Simulation summary

Calculations on Fe4Ir2GaSn (P-4m2, No. 115) with PET-OMat-S (machine-learned potential) yield a formation energy from the elements of -0.09 eV/atom.
With DFT (PBEsol), we obtain for MgAu2SiS4 (I-42m, No. 121) a formation energy from the elements of -0.51 eV/atom.